Mg2NbVO6 (space group R3, rhombohedral) | r2SCAN+U | bulk elastic modulus 184 GPa
NaCaLaCl6 (space group P-31c, trigonal) | r2SCAN+rVV10 | volume 28.6 A^3/atom
avogadrite (KBF4) | r2SCAN | occupation n_3p per K atom 6.0 | occupied K 3p band center relative to the valence band maximum -8.59 eV | occupation n_2p per B atom 0.8 | occupied B 2p band center relative to the valence band maximum -3.93 eV | occupation n_2p per F atom 5.6 | occupied F 2p band center relative to the valence band maximum -1.71 eV
Fe2As3P (space group Pm) | r2SCAN | electron effective mass for density of states calculations 2.4 m_e | Nc at 300 K 9.1e+19 cm⁻³ | energy separation between the two lowest conduction bands 0.33 eV | hole effective mass mh* 1.7 m_e | density-of-states mass md* for holes 3.0 m_e | effective DOS Nv (T = 300 K) 1.3e+20 cm⁻³
Sr2ZnUO6 (space group P21/c, monoclinic) | r2SCAN | Sr-site Vzz -4.43 ×10²¹ V/m² | electric field gradient asymmetry η at the strontium nucleus 0.53 | unsigned quadrupole coupling constant (QCC) of Sr 32.7 MHz | highest-frequency Sr NQR line 5.32 MHz | Zn-site Vzz -0.47 ×10²¹ V/m² | electric field gradient asymmetry η at the zinc nucleus 0.77
MnCo2 (space group Cmmm, orthorhombic) | r2SCAN | interband part of Im ε(ω) at a photon energy of 0.5 eV 47 | interband part of Im ε(ω) at a photon energy of 0.75 eV 42 | interband part of Im ε(ω) at a photon energy of 1 eV 39 | interband part of Im ε(ω) at a photon energy of 1.25 eV 35 | interband part of Im ε(ω) at a photon energy of 1.5 eV 30 | interband part of Im ε(ω) at a photon energy of 2 eV 22
LiGd2IrO6 (space group P21/c, monoclinic) | r2SCAN | ΔEf -2.54 eV/atom
Ag2MnAsSe4 (space group I-4) | r2SCAN+rVV10 | ΔEf -0.24 eV/atom
NpTiS3 (space group Pnma, orthorhombic) | r2SCAN | average Bader charge of Np 1.87 e | average Bader charge of Ti 1.71 e | average Bader charge of S -1.19 e
CsSrLaBr6 (space group P-31c, trigonal) | r2SCAN+rVV10 | electron effective mass for density of states calculations 40 m_e | Nc at 300 K 6.5e+21 cm⁻³ | energy separation between the two lowest conduction bands 0.00 eV | hole effective mass mh* 6.0 m_e | density-of-states mass md* for holes 13 m_e | effective DOS Nv (T = 300 K) 1.1e+21 cm⁻³
CuZrTiS4 (space group Imma) | r2SCAN | ρλ product along the least favorable axis 37.4 ×10⁻¹⁶ Ω m² | transport spin polarization Pt 31 %
Tl2Cu3NpF12 (space group R-3m, rhombohedral) | r2SCAN+U+rVV10 | occupation n_6d per Np atom 1.2 | occupied Np 6d band center relative to the valence band maximum -5.30 eV | occupation n_5f per Np atom 3.7 | occupied Np 5f band center relative to the valence band maximum -0.83 eV | occupation n_2p per F atom 5.6 | occupied F 2p band center relative to the valence band maximum -4.63 eV